Calculated properties

Crystal, System, Method, Remark, Standard deviation over atoms of the initial-state Hf 4f shift [eV]
monoclinic HfO2(010) between Mo(110) electrodes, mean line of the regular Hf atoms 3 to 5.5 Å from the metal in the monoclinic HfO2(010) in a stack, PBEsol on r2SCAN geometries, one small model of the interface; the frozen core made Hf's shifts 21% too large in test molecules, 0.03
(001)Si/HfSiO4 structure, mean line of the regular Hf atoms inside the amorphous HfSiO4 in a stack, PBEsol on HSE06 geometries, one small model of the interface; the frozen core made Hf's shifts 21% too large in test molecules, 0.38
amorphous HfO2 between W(110) electrodes with 6.2 more O per nm², mean line of the regular Hf atoms 3 to 5.5 Å from the metal in the amorphous HfO2 in a stack, PBEsol on r2SCAN geometries, "one small model of the interface; the stack has a lower, rebuilt form; the frozen core made Hf's shifts 21% too large in test molecules", 0.20